Simulation summary

Formula	Symmetry	Case	Theory	Film RI at 215 nm	Film k at 215 nm
BaPbTi2O6	I4mm	gap: HSE06, wavelength: 215, period: 87, width: 26, height: 130	r2SCAN with the gap of HSE06, with independent particles	3.12	1.29